Simulation summary

Compound & System & Method & Remark & Saddle-point energy relative to the isolated reactants [eV] & Activation energy from the adsorbed state [eV] & Shift of the transition-state energy by the inhibitor, inhibited less uninhibited surface, each at its best site [eV] & Reaction energy to the adsorbed products, relative to the separated reactants [eV] & Reaction energy from the separated reactants to the separated products [eV] \\
\hline
non-crystalline Al$_{2}$O$_{3}$ with 7.2 surface OH groups per square nanometer & reaction O-H* + MoCl5 → O-MoCl4* + HCl at a full inhibitor layer of dichlorodimethylsilane (bound by SiMe2Cl2 + H* → SiC2H6Cl* + HCl; 3.6 per nm²), less one molecule per cell,, in-plane cell area 1.11 nm² & r2SCAN+rVV10 & not checked against measurements; one patch of a glass that a learned potential made; the slab has a lower form & 0.54 & 1.18 & 1.85 & -0.02 & -0.36 \\